- bare MgO(100), surface Mg atom (bonded to H and 5 O; 0.1 Å above the adsorbate-free surface's top heavy atom; one of 3 alike) beside reacted trisilylamine (rearranged), coverage 0.71 per nm²: r2SCAN ΔSCF on r2SCAN+rVV10 geometries (remark: its lab check passed, but had no case like this; its calibration, in a metal, may not carry over; other products may be lower) Mg 2p3/2 BE (vs. E_vac of the adsorbate-free surface, one-point calibration to experiment) 53.56 eV